r2SCAN+U gives MgMn2Fe2(PO4)4 (space group Pm) a dNN(P–O) of 1.50 Å, a dNN(Fe–O) of 1.92 Å, a dNN(Mn–O) of 1.94 Å and a dNN(Mg–O) of 1.95 Å. r²SCAN predicts that Cu5Zn5Ga2 (space group No. 166) has an unscreened plasma energy of the conduction electrons of 7.45 eV, a minimum unscreened ħω_p over polarizations of 6.46 eV, a lowest plasmon energy ħω_pl of 13.82 eV, a localised surface plasmon Q factor (−ε1/ε2) for 633 nm light of 0.24, a solar energy absorption of an opaque layer of 29 % and a luminous transmittance of a 10 nm thick film of 19 %. r2SCAN+rVV10 gives TlSbBr4 (space group C2/c) an enthalpy of formation of -0.75 eV per atom. r2SCAN+rVV10 gives Bi2Po2Se (space group No. 166) an average Bi Bader charge of 0.75 e, an average Po Bader charge of -0.32 e and an average Se Bader charge of -0.86 e. r²SCAN predicts that η-TiNi3 (space group No. 194) has a G of 108 GPa, an E-modulus of 277 GPa, a Poisson's coefficient ν of 0.28, a volumetric mass density of 8.17 g cm⁻³, a bulk modulus (K) of 214 GPa and a Ranganathan–Ostoja-Starzewski anisotropy index of 0.11. r²SCAN gives K2Sr(SeO4)2 (space group No. 166) a Sr NQCC (absolute value) of 67.0 MHz, a highest ν_NQR(Sr) of 11.2 MHz, an electric field gradient Vzz at Se of -0.54 ×10²¹ V/m² and a (Vxx − Vyy)/Vzz at the Se site of 0.00. r²SCAN gives Co2RhPt9 (space group No. 123) a DOS at EF with SOC of 0.97 per eV per atom and a cohesive energy Ec including the spin-orbit interaction of 5.15 eV per atom. r²SCAN gives Ta4WC5 (space group No. 166) an interband ε2 at 0.5 eV of 132, an interband ε2 at 0.75 eV of 53, an interband ε2 at 1 eV of 32, an interband ε2 at 1.25 eV of 21, an interband ε2 at 1.5 eV of 14 and an interband ε2 at 2 eV of 10. r2SCAN+U gives BaSr3Cu8(BO3)8 (space group P222) a V/N of 12.6 Å³ per atom. r2SCAN+rVV10 gives C5H7BrO2 (space group No. 19) a me* along a of 4.2 m0, an electron effective mass along c of 16 m0 and an electron effective mass along b of 21 m0. r2SCAN+rVV10 gives KGaBr4 (space group R3c) a mean atoms-in-molecules (AIM) basin volume for K of 22.3 Å^3, a mean atoms-in-molecules (AIM) basin volume for Ga of 12.4 Å^3 and a mean atoms-in-molecules (AIM) basin volume for Br of 39.9 Å^3. r2SCAN+rVV10 gives CsPtS2 (space group No. 63) a modulus of the Pt atomic spin moment with SO coupling of 0.21 μ_B and a modulus of the S atomic spin moment with SO coupling of 0.11 μ_B.